When tetragonal WAl₂O₆ in P4₂/mnm is calculated with r²SCAN+rVV10, the modulus of rigidity (G) is 144 GPa and the Young's modulus of elasticity is 362 GPa.

When tetragonal Pt₄Si in P4/nmm is calculated with r2SCAN, the modulus of rigidity (G) is 72 GPa and the Young's modulus of elasticity is 198 GPa.

We ran PBEsol on rhombohedral PtGe₆₄ in R-3m and found that its modulus of rigidity (G) is 45 GPa and its Young's modulus of elasticity is 110 GPa.

We ran r2SCAN on monoclinic Ga₃MgSr₂ in Cm and found that its modulus of rigidity (G) is 28 GPa and its Young's modulus of elasticity is 69 GPa.

When orthorhombic perovskite ScYO₃ is calculated with r2SCAN, the modulus of rigidity (G) is 90 GPa and the Young's modulus of elasticity is 230 GPa.

We ran r2SCAN on orthorhombic NiZr₂Sc in Cmcm and found that its modulus of rigidity (G) is 37 GPa and its Young's modulus of elasticity is 97 GPa.

We ran r²SCAN+rVV10 on OsMo7Se16 in P1 and found that its modulus of rigidity (G) is 29 GPa and its Young's modulus of elasticity is 72 GPa.

When rhombohedral VInCl₃ in R-3 is calculated with r²SCAN+rVV10, the modulus of rigidity (G) is 8 GPa and the Young's modulus of elasticity is 21 GPa.